Calculated properties

Compound	Space group	Case	Functional	Remark	Result
Mo(NH₃)(CO)* → Mo(CO)* + NH₃* on the Mo/N-terminated β-Mo₂N(001) surface	-	-	harmonic transition-state theory on RPBE//rev-vdW-DF2	-	log10 of the forward rate coefficient in s⁻¹ at 200 °C 0.4; log10 of the forward rate coefficient in s⁻¹ at 300 °C 2.5; log10 of the forward rate coefficient in s⁻¹ at 400 °C 4.0
gaseous MoCpH(CO)2	-	name: dicarbonyl(cyclopentadienyl)hydridomolybdenum	ωB97M-V//ωB97X-D3(BJ)	a ground state's spin is unsure	singlet–triplet splitting ΔEST (triplet minus singlet, no ZPE) 0.12 eV
gaseous ReO	-	name: rhenium monoxide	B2GP-PLYP-D3(BJ)//ωB97X-D3(BJ)	not checked against measurements	VDE (anion) 1.79 eV
the reaction C2* → 2 C* on Si/Ti-terminated C54-TiSi2(131) (axes a < b < c)	-	-	rev-vdW-DF2	this method missed its lab check; the saddle has no imaginary mode on a rigid slab; the surface itself rearranges; a much lower path may exist	energy barrier for the surface reaction from the adsorbed initial state 1.68 eV
YF3(010)	-	ligand transfer F* + Hacac → acac* + HF, which hands acac to a top Y atom (originally bonded to 8 F), 1.66 nm² cell	transition-state theory on HSE06-D3(BJ)//r2SCAN+rVV10	r2SCAN+rVV10 missed its lab check on barriers; the products lie above the transition state	log10(k/s⁻¹) from the adsorbed state at 150 °C 6.5; log10(k/s⁻¹) from the adsorbed state at 250 °C 7.6; log10(k/s⁻¹) from the adsorbed state at 350 °C 8.3
Co(0001) slab with adsorbed atomic Zn	-	-	r2SCAN+rVV10//rev-vdW-DF2	the same calculation in rev-vdW-DF2 missed its lab check	Ead (negative = bound) -1.75 eV; formation energy with respect to Zn(s) -0.08 eV
clean Si(100)-p(2×2) with buckled dimers	-	Si atom (in SiH3; bonded to 3 H, and to Si of the surface) of reacted SiH3Cl (split into SiH3 (on Si) and Cl (on Si)), θ = 0.85 nm⁻²	HSE06 ΔSCF on r2SCAN+rVV10 geometries	its lab check passed, but had no case like this; other products may be lower	Si 2p3/2 binding energy (referenced to the vacuum level of the adsorbate-free surface, calibrated to one measured line) 105.17 eV; Si 2p3/2 binding energy shift relative to the substrate peak 0.88 eV
alpha-Ga2O3	R-3c	Fe on Ga's site, neutral, 5 unpaired electrons	DFT (r2SCAN)	-	d_Fe–O (3 nearest O) 1.94 Å; spring constant along the Fe–O axis for each of the 3 nearest O atoms 6.7 eV/Å²; Fe–O distance (4th to 6th nearest O atoms) 2.12 Å; k_stretch(Fe–O) for the 4th–6th nearest O 1.6 eV/Å²